DFT results

compound; space group; system; method; remark; result; observed
kyanite (Al2SiO5); -; neutral V_Si (site 1 of 2), 32-atom supercell; HSE06@PBE; -; "computed max. energy gap near E_F 3.864 eV; computed E_gap (HOMO-LUMO) 1.992 eV; total magnetic moment per cell 4 μB; maximum local spin moment 0.515 μB"; undoped Al2SiO5 (kyanite, P-1): band gap = 9.4 eV (300 K, normal-incidence specular reflectance)
monoclinic InGa5As6; No. 6; Si_As (site 2 of 6), 1/24 substitution; r²SCAN; -; "computed max. energy gap near E_F 0.704 eV; computed E_gap (HOMO-LUMO) 0.000 eV"; -
monoclinic ordered In0.25Al1.75NP; No. 8; -; LDA; -; "computed max. energy gap near E_F 0.472 eV; computed E_gap (HOMO-LUMO) 0.472 eV"; -
TiVP4O14; P1; -; PBE0; doubtful; computed max. energy gap near E_F 3.696 eV; -